Calculated properties

DFT-PBEsol run on MgZn₂O₃ (space group Cmc2₁, No. 36), Cmc21-ordered, unlike-pair fraction 44% finished: ΔE relative to the Cmc21 ordered structure (56% unlike pairs) = 1.363 meV per atom